{"compound": "Se88Sb12 glass", "method": "r2SCAN+rVV10", "average coordination number": 2.125, "ΔEf [eV/atom]": 0.006}